Calculated properties

compound; space group; system; functional; remark; result
lanthanum disilicide; I4_1/amd, #141; silicon self-interstitial; r²SCAN; "not checked against measurements; a lower path may exist"; "migration volume in the basal plane 0.1 Å3; harmonic TST attempt frequency (Vineyard) for basal-plane hops 15 THz; unstable-mode frequency (magnitude) at the saddle point for a jump in the ab plane 1.9 THz"
ScSi; Cmcm; Si on Sc's site paired with one Sc vacancy; r²SCAN; "not checked against measurements; its lowest form is 2 × Sc vacancy plus Si interstitial; a lower path may exist"; "pressure derivative of the migration enthalpy, ∂Hm/∂p, for hops along c 4.7 Å3; ν* (Vineyard), ∥ c 14 THz; absolute value of the imaginary vibrational frequency at the transition state for the jump along the c axis 2.9 THz"
Pd2Si; P-62m; interstitial Si; r²SCAN; "not checked against measurements; a lower path may exist; the crystal distorts easily, so it may depend on the cell"; "migration volume in the basal plane 6.3 Å3; unstable-mode frequency (magnitude) at the saddle point for a jump in the ab plane 0.3 THz"
Zr4Al3; P6/mmm; Zr-Al divacancy; r²SCAN; "not checked against measurements; uses lower magnetic states in which it wasn't relaxed"; "migration volume in the basal plane -0.5 Å3; harmonic TST attempt frequency (Vineyard) for basal-plane hops 30 THz; unstable-mode frequency (magnitude) at the saddle point for a jump in the ab plane 2.6 THz"
rhodium silicide; Pnma, #62; silicon self-interstitial; r²SCAN; not checked against measurements; "pressure derivative of the migration enthalpy, ∂Hm/∂p, for hops along c 1.3 Å3; ν* (Vineyard), ∥ c 1.7 THz; absolute value of the imaginary vibrational frequency at the transition state for the jump along the c axis 4.2 THz"
Al3V; I4/mmm; interstitial V, D022 structure; r²SCAN; "not checked against measurements; a lower path may exist; uses lower magnetic states in which it wasn't relaxed"; "pressure derivative of the migration enthalpy, ∂Hm/∂p, for hops along c 1.8 Å3; ν* (Vineyard), ∥ c 77 THz; absolute value of the imaginary vibrational frequency at the transition state for the jump along the c axis 3.5 THz"
hafnium monosilicide; Pnma, #62; silicon self-interstitial; r²SCAN; not checked against measurements; "pressure derivative of the migration enthalpy, ∂Hm/∂p, for hops along c 6.0 Å3; ν* (Vineyard), ∥ c 9.9 THz; absolute value of the imaginary vibrational frequency at the transition state for the jump along the c axis 3.6 THz"
niobium disilicide; P6_222, #180; Nb_Si–V_Si defect complex; r²SCAN; "not checked against measurements; a lower path may exist"; "migration volume in the basal plane 2.6 Å3; harmonic TST attempt frequency (Vineyard) for basal-plane hops 6.8 THz; unstable-mode frequency (magnitude) at the saddle point for a jump in the ab plane 2.8 THz"
zirconium disilicide; Cmcm, #63; Si_Zr–V_Zr defect complex; r²SCAN; "not checked against measurements; a lower path may exist"; "ΔVm (b axis) 16.8 Å3; Vineyard prefactor for migration along b 140 THz; magnitude of the imaginary frequency at the saddle point along b 2.9 THz"
CuAl; C2/m, #12; Cu_Al–V_Al defect complex, β = 125°; r²SCAN; "not checked against measurements; its lowest form is Cu vacancy plus 2 × Cu on Al's site; a lower path may exist"; "ΔVm (b axis) 5.6 Å3; Vineyard prefactor for migration along b 5.6 THz; magnitude of the imaginary frequency at the saddle point along b 3.9 THz"
yttrium monosilicide; Cmcm, #63; silicon self-interstitial; r²SCAN; "not checked against measurements; a lower path may exist"; "migration volume ΔVm (∥ a) 4.5 Å3; effective attempt frequency ν* from the Vineyard formula, a direction 7.6 THz; imaginary mode frequency at the transition state (absolute value), hop along a 3.8 THz"
Ni5Al3; Cmmm; Al vacancy, with the a axis shorter than b; r²SCAN; "not checked against measurements; a lower path may exist"; "migration volume ΔVm (∥ a) 2.9 Å3; effective attempt frequency ν* from the Vineyard formula, a direction 61 THz; imaginary mode frequency at the transition state (absolute value), hop along a 3.4 THz"
IrAl; Pm-3m, #221; iridium self-interstitial; r²SCAN; not checked against measurements; "migration activation volume 0.8 Å3; attempt frequency from Vineyard theory 0.77 THz; absolute value of the saddle-point imaginary phonon frequency 1.2 THz"
Al8Mo3; C2/m, #12; aluminum self-interstitial, β = 101°; r²SCAN; "not checked against measurements; the path runs obliquely to this direction"; "pressure derivative of the migration enthalpy, ∂Hm/∂p, for hops along c 1.2 Å3; ν* (Vineyard), ∥ c 3.2 THz; absolute value of the imaginary vibrational frequency at the transition state for the jump along the c axis 3.5 THz"
cobalt monosilicide; P2_13, #198; V_Co-V_Si divacancy; r²SCAN; "not checked against measurements; a lower path may exist; uses lower magnetic states in which it wasn't relaxed"; "migration activation volume 0.6 Å3; attempt frequency from Vineyard theory 4.2 THz; absolute value of the saddle-point imaginary phonon frequency 3.3 THz"
Cu3Al; Pmmn; interstitial Cu, with the a axis shorter than b; r²SCAN; not checked against measurements; "ΔVm (b axis) 0.1 Å3; Vineyard prefactor for migration along b 3.0 THz; magnitude of the imaginary frequency at the saddle point along b 0.7 THz"
Al2Ti; Cmmm, #65; titanium self-interstitial, axes labelled so that a is shorter than b; r²SCAN; "not checked against measurements; a lower path may exist; may not be converged with the cell's size; uses lower magnetic states in which it wasn't relaxed"; "pressure derivative of the migration enthalpy, ∂Hm/∂p, for hops along c -1.0 Å3; ν* (Vineyard), ∥ c 48 THz; absolute value of the imaginary vibrational frequency at the transition state for the jump along the c axis 3.4 THz"
PdSi; Pnma; Si on Pd's site paired with one Pd vacancy; r²SCAN; "not checked against measurements; a lower path may exist"; "pressure derivative of the migration enthalpy, ∂Hm/∂p, for hops along c 5.4 Å3; ν* (Vineyard), ∥ c 42 THz; absolute value of the imaginary vibrational frequency at the transition state for the jump along the c axis 2.9 THz"
Al5W; P6_322, #182; aluminum-site vacancy; r²SCAN; not checked against measurements; "pressure derivative of the migration enthalpy, ∂Hm/∂p, for hops along c 2.8 Å3; ν* (Vineyard), ∥ c 3.8 THz; absolute value of the imaginary vibrational frequency at the transition state for the jump along the c axis 4.0 THz"
pentamolybdenum trisilicide; I4/mcm, #140; Si_Mo–V_Mo defect complex; r²SCAN; "not checked against measurements; a lower path may exist"; "migration volume in the basal plane 8.7 Å3; harmonic TST attempt frequency (Vineyard) for basal-plane hops 2.0 THz; unstable-mode frequency (magnitude) at the saddle point for a jump in the ab plane 3.0 THz"
calcium monosilicide; Cmcm, #63; calcium self-interstitial; r²SCAN; "not checked against measurements; uses lower magnetic states in which it wasn't relaxed"; "pressure derivative of the migration enthalpy, ∂Hm/∂p, for hops along c 4.0 Å3; ν* (Vineyard), ∥ c 23 THz; absolute value of the imaginary vibrational frequency at the transition state for the jump along the c axis 2.9 THz"
tantalum disilicide; P6_222, #180; tantalum self-interstitial; r²SCAN; "not checked against measurements; a lower path may exist"; "migration volume in the basal plane 6.1 Å3; harmonic TST attempt frequency (Vineyard) for basal-plane hops 14 THz; unstable-mode frequency (magnitude) at the saddle point for a jump in the ab plane 2.0 THz"
HfAl; Cmcm; interstitial Hf; r²SCAN; "not checked against measurements; its lowest form is Hf on Al's site plus Al interstitial; a lower path may exist"; "ΔVm (b axis) -0.6 Å3; Vineyard prefactor for migration along b 29 THz; magnitude of the imaginary frequency at the saddle point along b 1.4 THz"
PtAl; P2_13, #198; Pt_Al–V_Al defect complex; r²SCAN; not checked against measurements; "migration activation volume 4.7 Å3; attempt frequency from Vineyard theory 5.1 THz; absolute value of the saddle-point imaginary phonon frequency 2.8 THz"
nickel disilicide; Fm-3m, #225; silicon self-interstitial; r²SCAN; "not checked against measurements; its lowest form is Si on Ni's site plus Ni interstitial"; "migration activation volume -6.2 Å3; attempt frequency from Vineyard theory 2.8 THz; absolute value of the saddle-point imaginary phonon frequency 2.9 THz"
Al2Sc; Fd-3m; Al vacancy; r²SCAN; not checked against measurements; "migration activation volume 1.0 Å3; attempt frequency from Vineyard theory 6.7 THz; absolute value of the saddle-point imaginary phonon frequency 3.6 THz"
AuAl; P2_1/m, #11; Al_Au–V_Au defect complex, β = 92°; r²SCAN; "not checked against measurements; a lower path may exist; the path runs obliquely to this direction"; "activation volume of migration across (100) 5.3 Å3; Vineyard prefactor ν₀ for jumps across (100) 17 THz; modulus of the imaginary mode frequency at the saddle, across (100) 1.4 THz"
zirconium monosilicide; Cmcm, #63; zirconium self-interstitial; r²SCAN; "not checked against measurements; its lowest form is Zr on Si's site plus Si interstitial; a lower path may exist"; "ΔVm (b axis) 1.9 Å3; Vineyard prefactor for migration along b 6.1 THz; magnitude of the imaginary frequency at the saddle point along b 1.2 THz"
Ni2Al3; P-3m1, #164; nickel-site vacancy; r²SCAN; not checked against measurements; "pressure derivative of the migration enthalpy, ∂Hm/∂p, for hops along c 6.8 Å3; ν* (Vineyard), ∥ c 6.4 THz; absolute value of the imaginary vibrational frequency at the transition state for the jump along the c axis 5.1 THz"
W5Si3; I4/mcm; Si vacancy; r²SCAN; "not checked against measurements; a lower path may exist"; "migration volume in the basal plane 12.8 Å3; harmonic TST attempt frequency (Vineyard) for basal-plane hops 6.3 THz; unstable-mode frequency (magnitude) at the saddle point for a jump in the ab plane 6.3 THz"
ZrAl; Cmcm; Zr vacancy; r²SCAN; "not checked against measurements; its lowest form is Al vacancy plus Al on Zr's site; uses lower magnetic states in which it wasn't relaxed"; "migration volume ΔVm (∥ a) 8.8 Å3; effective attempt frequency ν* from the Vineyard formula, a direction 1.1 THz; imaginary mode frequency at the transition state (absolute value), hop along a 2.0 THz"
pentatitanium trisilicide; P6_3/mcm, #193; V_Ti-V_Si divacancy; r²SCAN; "not checked against measurements; uses lower magnetic states in which it wasn't relaxed"; "pressure derivative of the migration enthalpy, ∂Hm/∂p, for hops along c -3.6 Å3; ν* (Vineyard), ∥ c 30 THz; absolute value of the imaginary vibrational frequency at the transition state for the jump along the c axis 4.6 THz"